compound  space group  case  method  remark  result
reaction in which aqueous F⁻ cleaves the Si-H bond of SiHF<sub>2</sub>-H  -  3 extra explicit H2O, [etchant] = 1 M, associative pathway  ωB97M-V/SMD//B3LYP-D4  this method missed its lab check; no saddle was found, so a constrained structure stands in for it  free energy of the Si–F bond-forming transition state TS1 relative to the isolated reactants at 25 °C 29.7 kJ mol⁻¹
polar orthorhombic (Pca21) Hf0.5Zr0.5O2 with Y on 6.25% of the cation sites and Ta on 6.25% of the cation sites  -  (001) film at 0% biaxial strain, one quasi-random Hf14Zr14Y2Ta2O64 cell, single domain, axis 1 the long one and 3 along the polarization as counted from fluorite  DFT (LDA)  not checked against measurements  elastic tensor component C<sub>44</sub> 89 GPa; elastic tensor component C<sub>55</sub> 94 GPa; elastic tensor component C<sub>66</sub> 134 GPa
amorphous SiO2 with 4.1 OH per nm²  -  reaction O-H* + (O)2SiCl2* → (O)3SiCl* + HCl (later ligand exchange; following O-H* + SiCl4 → O-SiCl3* + HCl and then O-H* + O-SiCl3* → (O)2SiCl2* + HCl; the grafted Si is bonded to two O of the surface), 1.45 nm² cell  ωB97M-V//r2SCAN+rVV10 with a CCSD(T) cluster correction  not checked against measurements; may be largely strain; one patch of a glass that a learned potential made  ΔE to the non-interacting products (reaction energy) 0.97 eV; surface reaction energy excluding product desorption 0.70 eV; desorption energy of the gas-phase product 0.27 eV
gas-phase dissociation CuCp(OH) → CuCp + OH  -  -  ωB97M-V//ωB97X-D3(BJ)  not checked against measurements; the double hybrid and the other functionals disagree  BDE at 0 K 2.83 eV
Si(100)-2×1:H, with a single H on every dimer atom  -  reaction Ru(tmm)(CO)3 → Ru(tmm)(CO)2* + CO (Ru(tmm)(CO)3 = tricarbonyl(trimethylenemethane)ruthenium) at a full inhibitor layer of butylphosphonic acid (bound by BuPO3H2 + H* → PC4H10O3* + H2; 5.1 per nm²), 1.18 nm² supercell, gas pressure 10 Pa  transition-state theory on optB88-vdW//r2SCAN+rVV10  not checked against measurements; a surface atom is drawn up, over an unknown barrier; from a constrained structure, not a true saddle; its electronic state is in doubt; other bonds change too; with estimated vibrations  k<sub>B</sub> T² d ln k/dT for the reaction from the adsorbed state at 250 °C 5.32 eV; log10 of the forward rate constant from the adsorbed state (s⁻¹) at 250 °C -36.8; log10 of the reactive sticking coefficient at 250 °C -48.6
hydroxylated monoclinic HfO<sub>2</sub>(-111) surface (2.3 terminal OH/nm², 2.3 bridging OH/nm²)  -  surface Hf atom (bonded to 6 O and H, and to C of the adsorbate; 1.8 Å below the adsorbate-free surface's top heavy atom) beside intact adsorbed AlMe2(OiPr), adsorbed at an areal density of 0.76/nm²  r2SCAN ΔSCF on r2SCAN+rVV10 geometries  its lab check passed, but had no case like this; less sure for a transition metal in a compound  Hf 4f7/2 relative binding energy (substrate line set to zero) 0.09 eV; initial-state Hf 4f7/2 chemical shift referenced to the substrate signal 0.07 eV; final-state (screening) contribution to the Hf 4f7/2 binding energy shift from the substrate line 0.02 eV
reaction Ir(acac)3* → Ir(CH3C(O)CC(CH3)O)(acac)2* + H* on Ir(111) precovered with 23.6 B per nm²  -  1.61 nm² cell, acac: acetylacetonate  RPBE//rev-vdW-DF2  the search may have missed a lower arrangement of the layer  activation energy from the adsorbed reactant 1.19 eV; apparent activation energy relative to the gas-phase reactant 1.23 eV
gaseous Ni(CO)3(thf)  -  name: tricarbonyl(tetrahydrofuran)nickel  PBE0-D3(BJ)//ωB97X-D3(BJ)  not checked against measurements  EA_ad (anion is a loosely bound fragment complex) 1.14 eV; vertical photodetachment energy of the anion (loosely associated fragments) 1.52 eV
nickel monoaluminide  Pm-3m  step running parallel to [010] on Al-terminated (100) terraces, unreconstructed single-layer step, vicinal (201) surface, terrace width 5.7 Å, most stable edge termination in PBEsol at mid-range chemical potentials, lowest-coordinated atom 8-fold Al, deficit of 0.5 Al atoms per period relative to bulk plus terraces  r2SCAN+rVV10 on rescaled PBEsol geometries  this method missed its lab check; not converged with the slab's thickness or the k-mesh  step energy per repeat unit at the midpoint of the pure-element chemical potential limits 105 meV; step formation energy β per unit length (chemical potentials halfway between the elemental limits) 36.6 meV/Å; step formation energy per period in the Ni-rich limit (μ_Ni of pure Ni) -240 meV; step formation energy per period in the Al-rich limit (μ_Al of pure Al) 449 meV
transition state in the aqueous oxidation of the Ge-Si bond of GeH2(SiH3)-SiH3 (a cluster model of SiGe) by H2O2 with H3O⁺  -  3 further explicit waters, etchant at 1 mol/L, its parts already together, one-step oxidation; at this point: Ge-O forms, Si-O forms, Ge-Si breaks, O-O breaks and 2 H transfers  B3LYP-D4/C-PCM  -  germanium–silicon separation along the bond to the leaving group 2.539 angstrom; unsigned wavenumber of the imaginary mode 610 1/cm; d(Ge–O) of the forming bond 2.646 angstrom; bond angle between the attacking and departing groups 45 degrees
ligand exchange between TaCl<sub>5</sub> and SiH<sub>3</sub>N(CH<sub>3</sub>)<sub>2</sub> to give Ta(N(CH<sub>3</sub>)<sub>2</sub>)Cl<sub>4</sub> and SiH<sub>3</sub>Cl in the gas phase  -  -  PBE0-D3(BJ)//ωB97X-D3(BJ)  not checked against measurements  enthalpy of activation at 298 K (singlet pathway, from separated reactants) 10.2 kJ mol⁻¹
H-adsorbed PtSi(010) surface in the MnP structure, 1 H atom per cell  -  lateral cell area of 134 Å²  PBEsol + spin-orbit coupling + Boltzmann transport  the same calculation in r2SCAN missed its lab check on pure metals  diffuse scattering fraction 1 - p (0 for specular scattering) 0.566; ⟨Δρ·d⟩ per surface, average over current directions, thick film 15.70 μΩ cm nm; excess resistivity × film thickness per surface, thick-film limit, for current flow along [100] 16.40 μΩ cm nm; excess resistivity × film thickness per surface, thick-film limit, for current flow along [001] 14.88 μΩ cm nm; diffuse scattering cross section per defect 33.5 Å²; added resistivity × thickness versus the clean surface, scaled to one defect per nm² 9.30 μΩ cm nm
InGaZnO4  P2/m  N on O's site, with its cations ordered, on the O site with 3 In + 1 Zn neighbours at a mean 2.12 Å, net spin 0 μB at charge +5 and 1 μB at charge +4  DD-r2SCAN + one-dimensional multiphonon theory with HSE06 coupling  it has rearranged away from the named sites; an unsure charge correction; from an extrapolated curve; other routes probably dominate; depends on where the coupling is taken; such values missed their lab check badly, and real capture can be far faster  σ<sub>n</sub> (direct multiphonon, 300 K, q = +5) 2.3e-20 cm²
Y–O scission reaction between HF and a water-solvated yttrium silicate cluster (Y(OH)<sub>2</sub>(H<sub>2</sub>O)-OSi(OH)<sub>3</sub>)  -  pathway with the entering group first bound to the metal, at 1 M etchant with 3 more explicit waters  ωB97M-V/C-PCM//B3LYP-D4  this method missed its lab check; the metal has fewer neighbors than in many solids, so may react far more easily than its film; the metal may hold too few waters; ωB97M-V's barriers on metals are below measured ones; forms with a further bridge, which can be much lower, were left out  effective activation Gibbs energy at 25 °C (maximum rise above the lowest preceding minimum, reactants included) 50.7 kJ mol⁻¹; per-bond log10 TST rate (rate in s⁻¹) for 1 M etchant at T = 25 °C 3.9
amorphous In-Ga-Zn oxide (In:Ga:Zn = 3:1:2)  -  O atom (bonded to 1 Ga and 3 Zn at 1.88 to 2.10 Å), defect-free, quenched sample 4  DFT (r2SCAN)  such values missed their lab check; a learned potential made the glass; the sign means little, as η is near 1  ¹⁷O quadrupolar coupling constant C_Q 3.18 MHz; electric field gradient asymmetry parameter 0.97
gas-phase dissociative electron attachment e⁻ + Ni(CO)(N2) → Ni(N2)⁻ (as loosely held pieces) + CO  -  -  r2SCAN-D4//ωB97X-D3(BJ)  not checked against measurements; the double hybrid and the other functionals disagree  thermochemical threshold E<sub>th</sub>(0 K) 2.38 eV
Rh(111): NHNH* → 2 NH*  -  -  harmonic transition-state theory on rev-vdW-DF2  this method missed its lab check on barriers  log10(k<sub>1</sub>/s⁻¹), forward step, T = 200 °C 5.2; log10(k<sub>1</sub>/s⁻¹), forward step, T = 300 °C 6.6; log10(k<sub>1</sub>/s⁻¹), forward step, T = 400 °C 7.6; common logarithm of the rate constant of the back reaction in s⁻¹ per site, at 300 °C and unit coverages -8.4; log10 of the reactive sticking probability at 300 °C 0.0
wurtzite Al0.75Sc0.25N with Hf on 6.25% of the cation sites and compensating vacancies on 2.08% of the cation sites  -  (0001) film at 0% biaxial strain, one quasi-random Al32Sc12Hf3N48 cell  DFT (LDA)  not checked against measurements  open-circuit longitudinal sound velocity along the c axis 8.09 km/s
Ti(NMe2)4 adsorbed on bare β-Ga2O3(010)  -  molecularly adsorbed at 0.73 per nm²  r2SCAN+rVV10  partly dissociated, with a bond stretched by over 18%; the surface is metastable, as it has a lower form; a bond of the surface opens  substrate deformation energy E<sub>def</sub>,sub 2.16 eV; adsorbate strain energy (distortion/interaction analysis) 3.61 eV; interaction energy between the distorted adsorbate and distorted surface -10.68 eV; non-local van der Waals contribution to the adsorption energy -0.96 eV
Cu on Ru's site in amorphous Ru37Ta37N26  -  mean over sites  PBEsol on r2SCAN geometries  not checked against measurements; a learned potential made the glass; only 2 sites gave a value; sites were chosen for an easy hop of the host's atom  E<sub>m</sub> into a neighbouring V_Ru 0.78 eV
CoCp(CO)2 adsorbed on 4H-SiC(0001), with one OH on each top Si atom  -  coverage 1.02 per nm², intact  r2SCAN+rVV10  an idealized termination  substrate deformation energy E<sub>def</sub>,sub 0.04 eV; adsorbate strain energy (distortion/interaction analysis) 0.00 eV; interaction energy between the distorted adsorbate and distorted surface -0.62 eV; non-local van der Waals contribution to the adsorption energy -0.39 eV
gas-phase dissociation SiCpCl3 → SiCpCl2 + Cl  -  -  B2GP-PLYP-D3(BJ)//ωB97X-D3(BJ)  not checked against measurements  BDE at 0 K 4.70 eV
HfO<sub>2</sub>:Ti (Pca2₁, Ti on 3.12% of cation sites)  -  zero pressure, one Hf<sub>31</sub>TiO<sub>64</sub> SQS  DFT (r2SCAN)  not checked against measurements  one third of the trace of the optical dielectric tensor 4.77
wurtzite ZnO  P63mc  Sb on Zn's site, charge +1  DFT (r2SCAN)  -  d(Sb–O) to the closest O atom 2.04 angstrom; k<sub>stretch</sub>(Sb–O) for the nearest O 11.2 eV/Å²; 2nd to 3rd shortest Sb–O interatomic distance 2.12 angstrom; bond-stretching force constant between antimony and each of its 2nd to 3rd closest oxygen atoms 7.1 eV/Å²; Sb–O distance (4th nearest O atom) 2.14 angstrom; Sb–O stretching force constant for the 4th nearest O atom 6.2 eV/Å²